crystal & system & theory & remark & (+2/+1) charge transition level above the VBM of GaN [eV] & E$_C$ − E$_t$ (+2/+1, GaN) [eV] & defect level (+2/+1) above E$_V$ of a-SiO$_2$ [eV] & E$_C$ − E$_t$ (+2/+1, a-SiO$_2$) [eV] \\
\hline
an N vacancy near the interface of SiO2 on GaN(1-100) & 1.7 Å into the GaN from interface 1, at a site bonded to 4 Ga & DFT-HSE06 & one site in one model; the defect moves or rebonds away from this site; its rebonding leaves an atom further out short of a bond; this method missed its lab check & 0.20 & 3.01 & 1.09 & 6.38 \\